First-principles data

Q: What does r2SCAN meta-GGA give for Ar at the Σ3 (112)[1-10] symmetric tilt grain boundary in bcc Mo (substituting on the most open Mo site, one solute atom per 0.73 nm²) (remark: this method missed its lab check)?
A: The segregation energy ΔE_seg from a bulk Mo substitutional site (negative if bound) is -0.20 eV.

Task: estimate the r2SCAN on HSE06 geometries result for a complex of a chlorine atom occupying an oxygen lattice site and a carbon atom occupying an oxygen lattice site in m-ZrO2 (charge 0, spin 1/2, on the O site with 4 Zr at a mean 2.21 Å and the O site with 3 Zr at a mean 2.09 Å, about C1 symmetry, nucleus: Zr with 5 O at 2.06 to 2.26 Å, 1 C at 2.31 Å and 1 Cl at 2.43 Å, 2.31 Å from the atom with the most spin) (remark: this charge is never the stable one; the isotropic part is numerically unsure by about 3 MHz; the isotropic part lacks core polarization; in a test radical the isotropic part was over 25% off the all-electron value).
Answer: isotropic hyperfine parameter a for zirconium-91 -10.2 MHz